Ba3Sr2Sc4NbO13 (P2/m) | DFT-r2SCAN | mass per unit volume: 5.21 g/cm³ | ΔE vs. competing phases: 57 meV per atom | cohesive energy: 6.37 eV atom⁻¹ | electronic DOS g(EF): 0.04 per eV per atom
Hf₆InN (R-3) | DFT-r2SCAN | mass per unit volume: 12.68 g/cm³ | ΔE vs. competing phases: 67 meV per atom | cohesive energy: 6.22 eV atom⁻¹ | electronic DOS g(EF): 0.74 per eV per atom
La2YTa3O12 (C2/c) | DFT-r2SCAN | mass per unit volume: 7.63 g/cm³ | cohesive energy: 7.41 eV atom⁻¹
ScHf₂Ge₄VSe₁₂ (C2) | r2SCAN+rVV10 | mass per unit volume: 5.74 g/cm³ | cohesive energy: 4.45 eV atom⁻¹ | electronic DOS g(EF): 0.137 per eV per atom
DyIn₃O₆ (I2₁2₁2₁) | DFT-r2SCAN | mass per unit volume: 7.38 g/cm³ | ΔE vs. competing phases: 25 meV per atom
Zr2BeAl3 (R-3m) | DFT-r2SCAN | mass per unit volume: 4.55 g/cm³ | ΔE vs. competing phases: 9 meV per atom | cohesive energy: 4.84 eV atom⁻¹ | electronic DOS g(EF): 0.38 per eV per atom
L21 Co₂HfSi | DFT-r2SCAN | mass per unit volume: 10.43 g/cm³ | ΔE vs. competing phases: 62 meV per atom | cohesive energy: 5.71 eV atom⁻¹ | electronic DOS g(EF): 0.17 per eV per atom
Rb₄BaCa₃Zr₂O₁₀ (C2) | DFT-r2SCAN | mass per unit volume: 4.82 g/cm³ | ΔE vs. competing phases: 54 meV per atom | cohesive energy: 5.35 eV atom⁻¹
PmScO3 (Pnma) | DFT-r2SCAN | mass per unit volume: 6.18 g/cm³ | ΔE vs. competing phases: -34 meV per atom
Ga38As33 (P31m), no spin | r2SCAN+rVV10 | mass per unit volume: 5.27 g/cm³ | cohesive energy: 3.39 eV atom⁻¹ | electronic DOS g(EF): 0.176 per eV per atom
Rb3Mg3CH3Br8 (Pnma) | r2SCAN+rVV10 | mass per unit volume: 3.69 g/cm³ | ΔE vs. competing phases: 47 meV per atom | cohesive energy: 3.32 eV atom⁻¹
TiMoAl₂Si₂ (F222) | DFT-r2SCAN | mass per unit volume: 4.81 g/cm³ | ΔE vs. competing phases: 121 meV per atom | cohesive energy: 4.86 eV atom⁻¹ | electronic DOS g(EF): 0.41 per eV per atom
Sc₃V₁₁C₁₂ (Cm) | DFT-r2SCAN | mass per unit volume: 4.82 g/cm³ | ΔE vs. competing phases: 241 meV per atom | cohesive energy: 6.37 eV atom⁻¹ | electronic DOS g(EF): 0.48 per eV per atom
Cr₂GeO₆ (Cmmm) | DFT-r2SCAN | mass per unit volume: 5.36 g/cm³ | ΔE vs. competing phases: 11 meV per atom | cohesive energy: 5.15 eV atom⁻¹ | electronic DOS g(EF): 0.13 per eV per atom
TiCoNiAl (F-43m) | DFT-r2SCAN | mass per unit volume: 6.37 g/cm³ | cohesive energy: 5.04 eV atom⁻¹ | electronic DOS g(EF): 0.213 per eV per atom
GaSi₄C₄N (C2) | DFT-r2SCAN | mass per unit volume: 3.87 g/cm³ | ΔE vs. competing phases: 50 meV per atom | cohesive energy: 6.04 eV atom⁻¹
Hf₃InPbB₄ (P3m1) | DFT-r2SCAN | mass per unit volume: 11.38 g/cm³ | ΔE vs. competing phases: 59 meV per atom | cohesive energy: 6.18 eV atom⁻¹ | electronic DOS g(EF): 0.23 per eV per atom
Zr₂O(AsO₄)₂ (C2/m) | DFT-r2SCAN | mass per unit volume: 4.25 g/cm³ | ΔE vs. competing phases: -18 meV per atom | cohesive energy: 5.71 eV atom⁻¹
Zr5Al3C (P63/mcm) | DFT-r2SCAN | mass per unit volume: 5.41 g/cm³ | ΔE vs. competing phases: 61 meV per atom | cohesive energy: 5.77 eV atom⁻¹ | electronic DOS g(EF): 0.67 per eV per atom
CsC₈Bi₃ (P2₁/m) | r2SCAN+rVV10 | mass per unit volume: 5.54 g/cm³ | ΔE vs. competing phases: 51 meV per atom | cohesive energy: 5.89 eV atom⁻¹ | electronic DOS g(EF): 0.13 per eV per atom
fcc Fe (Fm-3m) | DFT-r2SCAN | mass per unit volume: 7.65 g/cm³ | ΔE vs. competing phases: 101 meV per atom | electronic DOS g(EF): 0.76 per eV per atom [observed: density 7.65 g/cm³ (γ, fcc, high-temperature phase)]
CuCdAlS₃ (Cm) | DFT-r2SCAN | mass per unit volume: 4.05 g/cm³ | ΔE vs. competing phases: 28 meV per atom | cohesive energy: 3.79 eV atom⁻¹
MnNi₂Al₃ (P-3m1) | DFT-r2SCAN | mass per unit volume: 5.55 g/cm³ | ΔE vs. competing phases: 59 meV per atom | cohesive energy: 4.38 eV atom⁻¹ | electronic DOS g(EF): 0.35 per eV per atom
TiTaFe₄Al₂ (P4/mmm) | DFT-r2SCAN | mass per unit volume: 8.50 g/cm³ | ΔE vs. competing phases: 28 meV per atom | cohesive energy: 5.08 eV atom⁻¹ | electronic DOS g(EF): 0.67 per eV per atom
LuBi3O6 (P-1) | r2SCAN+U | mass per unit volume: 8.71 g/cm³ | ΔE vs. competing phases: 64 meV per atom
NbPd₃ (P6₃/mmc) | DFT-r2SCAN | mass per unit volume: 11.18 g/cm³ | ΔE vs. competing phases: 30 meV per atom | cohesive energy: 5.10 eV atom⁻¹ | electronic DOS g(EF): 0.56 per eV per atom
Mg2TaN3 (C2/c) | DFT-r2SCAN | mass per unit volume: 7.29 g/cm³ | ΔE vs. competing phases: 13 meV per atom | cohesive energy: 5.60 eV atom⁻¹
Ta₃Ag (C2/m) | DFT-r2SCAN | mass per unit volume: 15.13 g/cm³ | cohesive energy: 6.61 eV atom⁻¹ | electronic DOS g(EF): 0.938 per eV per atom
RbZn₄As₃ (P4/mmm) | r2SCAN+rVV10 | mass per unit volume: 5.42 g/cm³ | ΔE vs. competing phases: -18 meV per atom | cohesive energy: 2.48 eV atom⁻¹
MgBeSi₂C₃ (P6₃/mmc) | DFT-r2SCAN | mass per unit volume: 3.09 g/cm³ | ΔE vs. competing phases: 93 meV per atom | cohesive energy: 5.52 eV atom⁻¹
TaNb₃Ir₅Ga (P2/m) | DFT (LDA) | mass per unit volume: 16.49 g/cm³ | ΔE vs. competing phases: 90 meV per atom | electronic DOS g(EF): 0.66 per eV per atom
Re₃B₄ (P6₃/mmc) | DFT-PBEsol | mass per unit volume: 14.60 g/cm³ | ΔE vs. competing phases: 1 meV per atom | electronic DOS g(EF): 0.27 per eV per atom